PbHg2ZnTe4 (space group P-4m2, #115); MS-B86bl; mean atomic volume 36.6 A^3/atom
HfZr2PbO8 (space group I-42m, #121), pressure: 10 GPa; r²SCAN+rVV10; mean atomic volume 11.0 A^3/atom